| compound | case | functional | remark | D(0 K) [eV] |
|---|---|---|---|---|
| the gas-phase dissociation GaOCl⁺ → GaO + Cl⁺ | - | ωB97M-V//ωB97X-D3(BJ) | not checked against measurements | 6.60 |
| the gas-phase dissociation SiCl3(OSiMe3)⁻ → SiCl3 + OSiMe3⁻ | - | ωB97M-V//ωB97X-D3(BJ) | not checked against measurements | 3.35 |
| the gas-phase dissociation GaH2Me⁻ → GaHMe + H⁻ | - | ωB97M-V//ωB97X-D3(BJ) | not checked against measurements | 2.70 |
| gas-phase dissociation Mo(cod)(CO)4⁻ → Mo(cod)(CO)3⁻ + CO | cod: 1,5-cyclooctadiene | ωB97M-V//ωB97X-D3(BJ) | not checked against measurements | 0.23 |
| gas-phase F-loss channel [SF₄]⁺ → [SF₃]⁺ + F | - | ωB97M-V//ωB97X-D3(BJ) | not checked against measurements | 0.59 |
| gas-phase O-loss channel [HCHO]⁺ → [CH₂]⁺ + O | - | ωB97M-V//ωB97X-D3(BJ) | not checked against measurements | 7.23 |
| the gas-phase dissociation InF3(thf)⁺ (rearranged) → InF3⁺ + THF | thf: tetrahydrofuran | ωB97M-V//ωB97X-D3(BJ) | not checked against measurements | 4.63 |
| reaction CoOBr₂⁺(g, rearranged) → CoBr₂⁺(g) + O(g) | - | ωB97M-V//ωB97X-D3(BJ) | not checked against measurements; unsure, as CCSD(T) disagrees; a ground state's spin is unsure | 2.78 |
| anion dissociation (TaCl₂Br⁻ → TaCl₂⁻ + Br, gas phase) | - | ωB97M-V//ωB97X-D3(BJ) | not checked against measurements; a ground state's spin is unsure | 3.87 |
| gas-phase Cl-loss channel [YCl₂(SH)]⁺ → [YCl(SH)]⁺ + Cl | - | ωB97M-V//ωB97X-D3(BJ) | not checked against measurements | 2.38 |
| gas-phase dissociation SiH2(NHtBu)⁻ → SiH(NHtBu)⁻ + H | - | ωB97M-V//ωB97X-D3(BJ) | not checked against measurements | 3.28 |
| the gas-phase dissociation AlMeCl⁺ → AlCl + CH3⁺ | - | ωB97M-V//ωB97X-D3(BJ) | not checked against measurements | 4.24 |
| the gas-phase dissociation Ga(tBu)3⁻ → Ga(tBu)2 + tBu⁻ | - | ωB97M-V//ωB97X-D3(BJ) | not checked against measurements | 2.98 |
| gas-phase dissociation Ti(NHMe)(OMe)3⁺ → Ti(NHMe)(OMe)2 + OCH3⁺ (rearranged) | - | ωB97M-V//ωB97X-D3(BJ) | not checked against measurements | 3.59 |
| gas-phase dissociation nOctSH⁻ (in loosely held pieces) → CH2CH2CH2CH2CH2CH2SH + C2H5⁻ | parent molecule: 1-octanethiol | ωB97M-V//ωB97X-D3(BJ) | not checked against measurements; the ion is at best metastable | 3.48 |
| gas-phase dissociation SeMe(NHMe)⁻ (in loosely held pieces) → SeMe + NHMe⁻ | - | ωB97M-V//ωB97X-D3(BJ) | not checked against measurements; the ion is at best metastable | 1.73 |
| the gas-phase dissociation Ir(EtCp)(CO)2⁺ → Ir(CO)2 + EtCp⁺ | - | ωB97M-V//ωB97X-D3(BJ) | not checked against measurements; a ground state's spin is unsure | 4.82 |
| the gas-phase dissociation HfCl3(OMe)⁻ → HfCl2(OMe)⁻ + Cl | - | ωB97M-V//ωB97X-D3(BJ) | not checked against measurements | 4.98 |
| the gas-phase dissociation SiBrI3⁻ → SiI3⁻ + Br | - | ωB97M-V//ωB97X-D3(BJ) | not checked against measurements | 1.93 |
| cleavage of free Lu(OH)₃⁺ into Lu(OH)₂ and OH with the charge remaining on Lu(OH)₂ | - | ωB97M-V//ωB97X-D3(BJ) | not checked against measurements | 1.39 |
| gas-phase dissociation IrCp(CO)(py)⁻ → IrCp(CO)⁻ + pyridine | py: pyridine | ωB97M-V//ωB97X-D3(BJ) | not checked against measurements | 0.73 |
| gas-phase dissociation GaMeI⁺ → GaMe⁺ + I | - | ωB97M-V//ωB97X-D3(BJ) | not checked against measurements | 2.70 |
| VOCl₃⁺ → O⁺ + VCl₃ in the gas phase | - | ωB97M-V//ωB97X-D3(BJ) | not checked against measurements; unsure, as CCSD(T) disagrees | 7.30 |
| breakup of the free negative ion GaCl₂(AsH₃)⁻ into GaCl(AsH₃) and Cl⁻ fragments | - | ωB97M-V//ωB97X-D3(BJ) | not checked against measurements | 1.56 |
| NH₃⁺ formation by elimination of neutral BF₂ from gas-phase BF₂(NH₃)⁺ | - | ωB97M-V//ωB97X-D3(BJ) | not checked against measurements; a structure keeps a stray imaginary mode | 5.63 |
| the gas-phase dissociation Cu(CO)⁺ → Cu⁺ + CO | - | ωB97M-V//ωB97X-D3(BJ) | not checked against measurements | 1.59 |
| gas-phase dissociation SnMe(OMe)2⁻ → SnMe(OMe)⁻ + OCH3 | - | ωB97M-V//ωB97X-D3(BJ) | not checked against measurements | 3.56 |
| gas-phase dissociation AlCl(NHtBu)⁺ (rearranged) → AlCl + NHtBu⁺ (rearranged) | - | ωB97M-V//ωB97X-D3(BJ) | not checked against measurements | 0.53 |
| gas-phase dissociation 2-C4F8⁻ → CF3CFCFCF2⁻ + F | parent molecule: (E)-octafluoro-2-butene | ωB97M-V//ωB97X-D3(BJ) | not checked against measurements; the ion is twisted about the double bond | 3.65 |
| HfHF₂⁺ → H⁺ + HfF₂ in the gas phase | - | ωB97M-V//ωB97X-D3(BJ) | not checked against measurements; the spin-orbit correction may lower a closed shell slightly too much | 8.69 |
| gas-phase dissociation ZnMe(SiH3)⁺ → ZnMe + SiH3⁺ | - | ωB97M-V//ωB97X-D3(BJ) | not checked against measurements | 2.35 |
| SiFClBr⁺ → Cl⁺ + SiFBr in the gas phase | - | ωB97M-V//ωB97X-D3(BJ) | not checked against measurements | 7.69 |